First-principles data

gaseous NbF5(NMe3), name: pentafluoro(trimethylamine)niobium
functional: binary-encounter-Bethe (BEB) theory on G0W0 levels//ωB97X-D3(BJ)
remark: not checked against measurements
total EI cross section (100 eV): 20.1 Å²
total EI cross section (200 eV): 17.6 Å²
total EI cross section (500 eV): 11.1 Å²
total EI cross section (1000 eV): 6.97 Å²